First-principles data

[r2SCAN+D3(BJ)] Rb5AuO2Po (space group P4/mmm, tetragonal), neutral missing rubidium atom (10-fold site), 36-atom cell, from the pure elements: formation energy E_f = 2.44 eV
[DFT (r2SCAN)] MnIn2GeO6 (space group R3, rhombohedral), neutral indium-on-manganese antisite, 40-atom cell: average outward relaxation of the first-neighbor shell around the defect = -0.002 angstrom, maximum host-atom displacement = 0.110 angstrom
[DFT (r2SCAN)] Cu2NiAg3Al2 (space group Pm, monoclinic): theoretical density = 8.231 g/cm³, nearest-neighbor distance averaged over all atoms = 2.620 angstrom, mean bond length at the Cu site for 12-fold coordination = 2.716 angstrom, mean bond length at the Ni site for 12-fold coordination = 2.711 angstrom
[DFT (r2SCAN)] Na2LiRhH6 (space group P-3m1, trigonal), calcium substituting for sodium, 1 in 6: cell parameter a = 5.139 angstrom, unit-cell edge length c = 4.943 angstrom, average distance from the dopant site to its 9 nearest neighbors = 2.484 angstrom, volume change per atom = -1.924 %
[HISS] SrSn2Te3 (space group C2/m, monoclinic), sulfur substituting for tellurium (site 1 of 2), 1 in 15 (remark: doubtful: the cells may differ in a second way, such as a distortion that only some of them made, so their differences needn't come from the stated change): calculated maximum bandgap in the neighbourhood of the Fermi energy = 1.577 eV, calculated ε(lowest unoccupied) − ε(highest occupied) = 1.577 eV
[hybrid DFT (HSE06)] Mg2SbAsTe4Br2 (space group Cm, monoclinic): mean bond length at the Sb site for 5-fold coordination = 3.049 angstrom, mean bond length at the As site for 5-fold coordination = 2.912 angstrom
[SCAN+rVV10] Hf2Ti2Se7Te (space group Pm, monoclinic), 2D sheet, 1 layer (remark: doubtful: it includes the strain energy of another functional's geometry): formation energy = -1.22 eV atom⁻¹
[TM] AgMnTiS4 (space group Imma, orthorhombic): electronic density of states near the Fermi level (within about 0.4 eV) = 0.422 states/eV per atom, maximum spin magnetic moment on a single atom = 3.240 Bohr magnetons
[DFT (LDA)] CdZn2Se3 (space group P3m1), In substituting for Cd, 1 in 4: calculated maximum bandgap in the neighbourhood of the Fermi energy = 0.484 eV, calculated ε(lowest unoccupied) − ε(highest occupied) = 0.000 eV
[DFT (r2SCAN)] MnFeGa12 (space group Amm2, orthorhombic), neutral missing gallium atom (next to 1 Fe, 9 Ga and 1 Mn), 28-atom cell (remark: doubtful: a label or description may not fit the structure that was computed): electronic density of states near the Fermi level (within about 0.4 eV) = 0.337 states/eV per atom
[r2SCAN+SOC] Cs2KIrF6 (space group Fm-3m, cubic): formation energy = -2.57 eV atom⁻¹
[DFT (LDA)] Sr2Rh4BiSb3 (space group C222, orthorhombic), neutral missing strontium atom, 30-atom cell: electronic density of states near the Fermi level (within about 0.4 eV) = 0.716 states/eV per atom
[DFT (PBEsol)] Hf2CuGe (space group P21/m, monoclinic), (1 1 0)-oriented surface, 9.0 Å film: workfunction = 4.78 eV
[DFT (PBEsol)] BaMnIrAs2 (space group I-4m2, tetragonal), neutral missing barium atom, 25-atom cell, from the pure elements (remark: not the ground state): formation energy E_f = 2.45 eV
[DFT (r2SCAN)] MgB2C2 (space group Pnnm, orthorhombic), (0 0 1)-oriented surface, 9.7 Å film: ionisation energy = 5.23 eV
[DFT (LDA)] CrRh3 (space group Pm-3m), (311) surface, 6.8 Å film (remark: doubtful: it includes the strain energy of another functional's geometry): surface energy σ = 3.18 J m⁻²